1. InZnAgTe<sub>3</sub> (112) (Cm), top layer InZnAgTe3, then InZnAgTe3, from the bulk band edges: r2SCAN+rVV10 ionization potential 4.8 eV
2. τ-boride Co<sub>21</sub>Nb<sub>2</sub>B<sub>6</sub> (100), top layer half a plane of Nb, then B: DFT (r2SCAN) tensile surface stress averaged over directions 1.6 N/m
3. Ga<sub>3</sub>InO<sub>6</sub> (Cm), oxygen-site vacancy (VO), Wyckoff site 2a, x = 0.31, y = 0, z = 0.41: r2SCAN with HSE06 band edges (remark: further charges may be stable; The perfect crystal gains by a distortion that a defect or a carrier set off in another calculation, so it is probably unstable at 0 K, and these numbers are for the undistorted form) transition level above valence band (+2/0) 2.99 eV, transition level below conduction band (+2/0) 0.36 eV
4. Sc2InSe4 (Cmcm), (023) surface, ending in half a plane of Se over Se and Se: DFT (r2SCAN) tensile surface stress averaged over directions -0.1 N/m
5. ZrP<sub>2</sub>S<sub>6</sub> (101) (P4<sub>2</sub>/m), top layer 2 S, then S: DFT (r2SCAN) tensile surface stress averaged over directions 0.3 N/m
6. MgCs<sub>2</sub>Cl<sub>4</sub> (100) (Pnma), top layer Cs, then half a plane of Cl and Cs: r2SCAN+rVV10 filled surface states above valence top 0.22 eV, tensile surface stress averaged over directions 0.1 N/m
7. BaSi2O5 (C2/c), F on O's site, site 8f at 0.23 0.01 0.91, in the growth that favours it most: r2SCAN with HSE06 band edges formation energy with Fermi level at valence band top (charge +1) -3.35 eV, formation energy with Fermi level at valence band top (charge 0) 2.15 eV, formation energy with Fermi level at valence band top (charge -1) 6.55 eV
8. diamond-cubic germanium, interstitial sodium (Na<sub>i</sub>) diffusion, +1 charge state: RPA+ on HSE06's orbitals migration barrier (in all three dimensions) 0.97 eV
9. Sn3TeSeS (P2_1/m): hybrid DFT (HSE06) computed layer band gap 1.50 eV
10. SnZnSbAs (Cc), carbon atom occupying an antimony lattice site (CSb), optimal growth conditions for forming the defect: r2SCAN+rVV10 with HSE06 band edges formation energy with Fermi level in mid gap 2.61 eV
11. W<sub>3</sub>V<sub>5</sub>O<sub>20</sub> (P1), neutral tungsten-site vacancy (v<sub>W</sub>), Wyckoff 1a, (x, y, z) = (0.99, 0.5, 0.5), W-rich chemical potentials: r2SCAN+U change of net moment -6 μB
12. Nb<sub>6</sub>Sr<sub>14</sub>O<sub>29</sub> (P1), strontium-site vacancy (VSr), Wyckoff site 1a, x = 0.62, y = 0.88, z = 0.24: r2SCAN with HSE06 band edges (remark: The perfect crystal gains by a distortion that a defect or a carrier set off in another calculation, so it is probably unstable at 0 K, and these numbers are for the undistorted form) unpaired electrons (charge +2) 0.00, unpaired electrons (charge +1) 1, unpaired electrons (charge 0) 0.00, unpaired electrons (charge -1) 1, unpaired electrons (charge -2) 0.00
13. Cd<sub>2</sub>SeS (P-4m2), native sulfur interstitial (S<sub>i</sub>): hybrid DFT (HSE06) transition level above valence band (+2/+1) 0.07 eV, transition level below conduction band (+2/+1) 1.69 eV, transition level above valence band (+1/0) 0.48 eV, transition level below conduction band (+1/0) 1.28 eV
14. Zr4NbGa3 (I4/mcm), (100) surface, ending in Zr over Ga: DFT (r2SCAN) moment within spheres of topmost atoms (Zr) 0.20 μB
15. W<sub>x</sub>Hf<sub>1−x</sub>S<sub>2</sub> (x = 0.641) (R3m), disordered solid solution: r2SCAN+rVV10 (remark: The semilocal gap was 0.06 eV narrower at other k-points than at the end members' valleys, so the gap is too wide by about that) mixing energy 80.6 meV/atom, interaction parameter 1.051 eV per shared site, density 7.05 g/cm³, volume above Vegard's law -1.1 %
16. SnMn<sub>2</sub>S<sub>4</sub> (010) (Cmmm), top layer Mn<sub>2</sub>S<sub>2</sub>, then SnS<sub>2</sub>, from the bulk band edges: DFT (r2SCAN) ionization potential 5.5 eV